Computed values

Q: What does vdW-DF3-opt2 give for Cu2B2S3Se [No. 1] (remark: doubtful: it includes the strain energy of another functional's geometry)?
A: The E_rel (reference: C2 ordering, 50% unlike pairs) is 3.265 meV atom⁻¹.

Task: estimate the PBEsol result for Hg2Ge2PAs3 [P1].
Answer: E_rel (reference: C2 ordering, 50% unlike pairs) 1.445 meV atom⁻¹